According to r2SCAN+rVV10, a free-standing (011) slab of polar orthorhombic (Pca21) Hf0.5Zr0.5O2 with 8 cation layers (polar axis along [001], Hf and Zr ordered in alternate layers, 1×2 supercell, OH⁻ and H⁺ adsorbed on the positive and negative faces respectively, 1 of each per 75 Å²) (remark: not checked against measurements) has a fraction of the bulk polar displacement present at the slab centre, along the bulk polar direction of 71 %, an absolute in-plane polar displacement of the cations with respect to the anions at mid-film of 0.157 Å and a surface-normal component of the polar displacement at mid-thickness (cations vs. anions, toward the positive face) of 0.137 Å.
At the r2SCAN+rVV10 level, a free-standing (101) film of 8 cation layers cut from polar orthorhombic (Pca21) HfO2 (polar axis c, 1×2 cell, with 3 × (OH⁻ added on the positive face and H⁺ added on the negative face) per 73 Å² cell) (remark: not checked against measurements) shows a fraction of the bulk polar displacement present at the slab centre, along the bulk polar direction of 135 %, an absolute in-plane polar displacement of the cations with respect to the anions at mid-film of 0.249 Å and a surface-normal component of the polar displacement at mid-thickness (cations vs. anions, toward the positive face) of 0.299 Å.